compound; symmetry; case; theory; remark; result
Cd5Be2Se2Te5; R3m, rhombohedral; -; r²SCAN; -; hole eff. mass (directional harmonic avg.) 0.320 m_0
Sc3Ag3Te2Se4; C2/m, monoclinic; -; GGA-PBEsol; doubtful: the gap is so narrow that the bands may be inverted; CBM effective mass 0.44 m_0
Cd4HgZnTe6; P3m1; +3% uniaxial strain along [0001], other dimensions held; Stillinger-Weber (force field); -; "energy relative to the unstrained structure 6.488 meV per atom; uniaxial stress (tension positive) 2.089 GPa"
Rh2Ga2Sn; P-3m1, trigonal; -; SG4; -; DOS within ~0.2 eV of EF 0.532 states/eV per atom